A C atom (in C5H12CuSi; bonded to 3 H and Si; one of 3 alike) of the adsorbed product of the step O-H* + Cu(hfac)(vtms) → O-Cu(vtms)* + Hhfac (vtms = vinyltrimethylsilane) on OH-terminated m-HfO₂(-111) (terminal OH: 2.3 nm⁻², bridging OH: 2.3 nm⁻²) (adsorption density 0.76 nm⁻²) was studied in r2SCAN on r2SCAN+rVV10 geometries (remark: the product may have lower forms), where its Q_Bader of C (ground state) equals -0.73 e, its Bader charge on core-ionised C, counting the hole's positive charge equals -1.38 e, its adsorbate Bader electron gain in the core-hole state (overstates charge transfer) equals 0.11 and its range of initial-state C 1s core-level shifts among like atoms (max − min) equals 0.31 eV.